DFT results

1. Cu2Hf3Ru (space group #123): DFT (PBEsol) (remark: without LO-TO splitting) top zone-centre optical mode 184 1/cm
2. GaN2Ti4 (space group #63), O_N defect, 12.5% O-doped: r2SCAN+SOC electronic DOS in a window of about ±0.4 eV centered on the Fermi energy 0.469 states/eV per atom
3. AgRh4Sn3Sr2 (space group #115), neutral Vac_Sn defect (4-fold site), 30-atom supercell: DFT (PBEsol) electronic DOS in a window of about ±0.4 eV centered on the Fermi energy 0.454 states/eV per atom
4. As5BGa4 (space group #82), neutral B_i defect, 40-atom supercell: mBJ calculated largest gap near E_F 1.490 eV, calculated E_LUMO − E_HOMO 0.000 eV